[HSE06] N_O in the TiN(001)–m-ZrO₂(010)–TiN(001) capacitor stack with 5.5 surplus O per nm², monoclinic ZrO₂ region, 7.3 Å away from the last atomic plane of the electrode at interface 1, bonded to 3×Zr, 9.2×10¹³ cm⁻² (remark: one site in one model): charge state at the electrode Fermi level = -1 e, Bader electrons gained by the electrode from the defect = -0.38, nearest-neighbor distance of the N atom, to Zr = 1.98 Å, charge state of the N atom by Bader charge partitioning = -1.64 e